optB86b-vdW predicts that Pb2TiSnO6 (P4/mmm, tetragonal) has a calculated lowest direct bandgap of 2.233 eV.